Simulation summary

Ca<sub>2</sub>Fe<sub>7</sub>O<sub>11</sub> [C2/m, #12] was studied in r2SCAN+rVV10, where its magnetic moment equals 0.0 μB/atom.
Within r2SCAN+U, SrCuF4 [I4/mcm] is found to have a magnetic moment of 0.0 μB/atom.
Within DFT (r2SCAN), Hf<sub>2</sub>Zr<sub>2</sub>O [Cmce, #64] is found to have a magnetic moment of 0.0 μB/atom.
SrAuIn<sub>2</sub> [Cmcm, #63] was studied in DFT (r2SCAN), where its magnetic moment equals 0.0 μB/atom.